At the ωB97M-V//ωB97X-D3(BJ) level, the gas-phase ion-pair formation e⁻ + TeH(NEt2) → TeH⁻ + NEt2⁺ (rearranged) + e⁻ (remark: not checked against measurements) shows a thermochemical onset at 0 K of 4.70 eV.

According to r²SCAN-D4//ωB97X-D3(BJ), the gas-phase dissociative electron attachment e⁻ + Se(NH2)(NEt2) → Se(NEt2) + NH2⁻ (remark: not checked against measurements) has a thermochemical onset at 0 K of 1.44 eV.

At the r²SCAN-D4//ωB97X-D3(BJ) level, the gas-phase dissociative ionization e⁻ + Zr(vinyl)(NMe2)3 → Zr(vinyl)(NMe2)2⁺ + NMe2 + 2 e⁻ (remark: not checked against measurements) shows a thermochemical onset at 0 K of 8.86 eV.

According to ωB97M-V//ωB97X-D3(BJ), the gas-phase dissociative ionization e⁻ + Se(NMe2)(OH) → Se(OH) + NMe2⁺ (rearranged) + 2 e⁻ (remark: not checked against measurements) has a thermochemical onset at 0 K of 7.97 eV.

At the CCSD(T)//ωB97X-D3(BJ) level, the gas-phase dissociative electron attachment e⁻ + YH(OEt)2 → Y(OEt)2⁻ + H (remark: not checked against measurements) shows a thermochemical onset at 0 K of 1.97 eV.

At the B2GP-PLYP-D3(BJ)//ωB97X-D3(BJ) level, the gas-phase dissociative electron attachment e⁻ + TeMe(NiPr2) → TeMe + NiPr2⁻ (remark: not checked against measurements) shows a thermochemical onset at 0 K of 0.98 eV.

At the PBE0-D3(BJ)//ωB97X-D3(BJ) level, the gas-phase dissociative electron attachment e⁻ + Ti(SiH3)(NMe2)3 → Ti(NMe2)3 + SiH3⁻ (remark: not checked against measurements) shows a thermochemical onset at 0 K of 1.10 eV.

At the CCSD(T)//ωB97X-D3(BJ) level, the gas-phase dissociative ionization e⁻ + ZrCl2(OMe)2 → ZrCl2(OMe)⁺ + OCH3 + 2 e⁻ (remark: not checked against measurements) shows a thermochemical onset at 0 K of 12.21 eV.

At the CCSD(T)//ωB97X-D3(BJ) level, the gas-phase ion-pair formation e⁻ + NiCl2(OMe2) → NiCl(OMe2)⁺ + Cl⁻ + e⁻ (remark: not checked against measurements) shows a thermochemical onset at 0 K of 7.44 eV.

According to r²SCAN-D4//ωB97X-D3(BJ), the gas-phase dissociative electron attachment e⁻ + HfCl3(hmds) → HfCl2(hmds)⁻ + Cl (hmds: bis(trimethylsilyl)amido) (remark: not checked against measurements) has a thermochemical onset at 0 K of 4.37 eV.

At the CCSD(T)//ωB97X-D3(BJ) level, the gas-phase dissociative ionization e⁻ + BMe2(OCH2CF3) → BMe(OCH2CF3) + CH3⁺ + 2 e⁻ (remark: not checked against measurements) shows a thermochemical onset at 0 K of 14.21 eV.

According to B2GP-PLYP-D3(BJ)//ωB97X-D3(BJ), the gas-phase dissociative electron attachment e⁻ + CoCp(vtms) → Co(vtms)⁻ + Cp (vtms: vinyltrimethylsilane) (remark: not checked against measurements; spin-contaminated; a ground state's spin is unsure) has a thermochemical onset at 0 K of 3.72 eV.

At the CCSD(T)//ωB97X-D3(BJ) level, the gas-phase dissociative electron attachment e⁻ + FeF2(CO)2 → FeF2(CO)⁻ + CO (remark: not checked against measurements) shows a thermochemical onset at 0 K of -1.14 eV.

According to B2GP-PLYP-D3(BJ)//ωB97X-D3(BJ), the gas-phase dissociative ionization e⁻ + Cu(MeCp)2 → Cu(MeCp) + MeCp⁺ + 2 e⁻ (remark: not checked against measurements; a ground state's spin is unsure) has a thermochemical onset at 0 K of 9.58 eV.

According to r²SCAN-D4//ωB97X-D3(BJ), the gas-phase reaction ScCl3(pyridine) + e⁻ → ScCl2(pyridine)⁺ + Cl⁻ + e⁻ (py: pyridine) (remark: not checked against measurements) has a thermochemical onset at 0 K of 7.44 eV.

At the B2GP-PLYP-D3(BJ)//ωB97X-D3(BJ) level, the gas-phase dissociative electron attachment e⁻ + NbO(OH)(OiPr)2 → NbO(OH)(OiPr)⁻ + OiPr (remark: not checked against measurements) shows a thermochemical onset at 0 K of 3.98 eV.

At the ωB97M-V//ωB97X-D3(BJ) level, the gas-phase dissociative ionization e⁻ + MnCp(CO)2(OH2) → MnCp(CO)(OH2)⁺ + CO + 2 e⁻ (remark: not checked against measurements) shows a thermochemical onset at 0 K of 6.60 eV.

According to PBE0-D3(BJ)//ωB97X-D3(BJ), the gas-phase dissociative ionization e⁻ + CoCp(CO)(NMe3) → Co(CO)(NMe3) + Cp⁺ + 2 e⁻ (remark: not checked against measurements; a ground state's spin is unsure) has a thermochemical onset at 0 K of 11.14 eV.

At the ωB97M-V//ωB97X-D3(BJ) level, the gas-phase dissociative ionization e⁻ + TiCp(NMe2) → TiCp + NMe2⁺ (rearranged) + 2 e⁻ (remark: not checked against measurements; a ground state's spin is unsure) shows a thermochemical onset at 0 K of 9.43 eV.

According to PBE0-D3(BJ)//ωB97X-D3(BJ), the gas-phase dissociative ionization e⁻ + Pt(MeCp)HMe2 → PtHMe2⁺ + MeCp + 2 e⁻ (remark: not checked against measurements) has a thermochemical onset at 0 K of 10.16 eV.

According to ωB97M-V//ωB97X-D3(BJ), the gas-phase dissociative ionization e⁻ + P(iPr)3 → P(iPr)2 + iPr⁺ + 2 e⁻ (remark: not checked against measurements) has a thermochemical onset at 0 K of 10.05 eV.

At the PBE0-D3(BJ)//ωB97X-D3(BJ) level, the gas-phase dissociative ionization e⁻ + Ta(NMe2)3 → Ta(NMe2)2 + NMe2⁺ (rearranged) + 2 e⁻ (remark: not checked against measurements) shows a thermochemical onset at 0 K of 9.53 eV.

According to CCSD(T)//ωB97X-D3(BJ), the gas-phase dissociative electron attachment e⁻ + CuCp(OH2) → Cu(OH2)⁻ (as loosely held pieces) + Cp (remark: not checked against measurements) has a thermochemical onset at 0 K of 1.94 eV.

According to CCSD(T)//ωB97X-D3(BJ), gas-phase dissociative attachment (e + MoO2Cl2(AsH3) → AsH3 + MoO2Cl2⁻) (remark: not checked against measurements; some of this molecule's thresholds have a large triples correction) has a thermochemical onset at 0 K of -2.49 eV.